First-principles data

Task: estimate the HSE06 result for K2 Mn1 Se2 (Ibam).
Answer: calculated E_g (direct) 3.33 eV